According to PBEsol, the (100) surface of WP in I41md (6.4 Å film) has a surface energy σ of 2.53 J m-2.

According to PBEsol, the (001) surface of Ni3Al4 in C2/m (9.1 Å film) (remark: doubtful: it includes the strain energy of another functional's geometry) has a surface energy σ of 1.76 J m-2.

At the PBEsol level, the (110) face of Ag₂CdLi in Fm3̄m (thickness t = 9.1 Å) shows a surface energy σ of 0.86 J m-2.

According to PET-OMat-S (machine-learned potential), the (110) face of zinc blende aluminum monophosphide (thickness t = 15.5 Å) has a surface energy σ of 0.89 J m-2.